First-principles data

cubic HfTe2 (100) (Fd-3m, no. 227) was studied in PET-MAD, where its ΔE_ads of undissociated H2 (relaxed and computed with an ML potential) equals -0.16 eV.

The (111) surface of TaW3B4 (Pmm2) was studied in PET-MAD, where its ΔE_ads of undissociated H2 (relaxed and computed with an ML potential) equals -0.71 eV.

tetragonal Cr3GaN (100) (P-4m2, no. 115) was studied in PET-MAD, where its ΔE_ads of undissociated H2 (relaxed and computed with an ML potential) equals -0.61 eV.

Within PET-MAD, hexagonal TaGe2 (11-21) (P6_222, no. 180) is found to have a ΔE_ads of undissociated H2 (relaxed and computed with an ML potential) of -0.65 eV.